Computed values

| formula | case | theory | remark | quadrupole coupling C_Q of ⁶⁷Zn [MHz] |
|---|---|---|---|---|
| InGaZnO4 (amorphous) | Zn atom (bonded to 4 O; 2.42 Å from the defect) at an O vacancy holding two H (charge +2; as one H on metal and a hydroxyl; the missing O was bonded to 1 Ga and 3 Zn; nearest metals Zn at 1.8 Å, Zn at 1.9 Å, Zn at 2.7 Å, Ga at 3.1 Å and In at 3.4 Å) | HSE06 on r2SCAN geometries | such values missed their lab check; a learned potential made the glass | 14.5 |
| In-Zn-O in the amorphous phase (In:Zn at. ratio 1:3) | Zn atom (bonded to 4 O at 1.90 to 2.10 Å), defect-free, quenched sample 3 | HSE06 on r2SCAN geometries | such values missed their lab check; a learned potential made the glass; the sign means little, as η is near 1 | -19.2 |
| amorphous Ga-Zn oxide (Ga:Zn = 1:2) | Zn atom (bonded to 4 O; 3.46 Å from the defect) at an O vacancy holding one H (charge -1; as H on metal; the missing O was bonded to 2 Ga and 1 Zn; nearest metals Ga at 1.6 Å, Ga at 1.7 Å, Zn at 2.1 Å, Zn at 2.6 Å and Zn at 3.5 Å) | HSE06 on r2SCAN geometries | such values missed their lab check; a learned potential made the glass; metals trap two of the electrons, and in HSE06 such forms are almost never as stable as charge +1 | -24.9 |
| amorphous 4:2:3 indium-gallium-zinc oxide | Zn atom (bonded to 4 O at 1.94 to 2.08 Å), defect-free, quenched sample 6 | LAK on r2SCAN geometries | such values missed their lab check; a learned potential made the glass | -21.1 |
| amorphous In-Ga-Zn oxide (In:Ga:Zn = 5:1:6) | Zn atom (bonded to 4 O; 3.39 Å from the defect) at an O vacancy holding one H (charge +1; as H on metal; the missing O was bonded to 3 In; nearest metals In at 2.1 Å, In at 2.3 Å, In at 2.6 Å, In at 2.9 Å and In at 3.3 Å) | HSE06 on r2SCAN geometries | such values missed their lab check; a learned potential made the glass | 25.3 |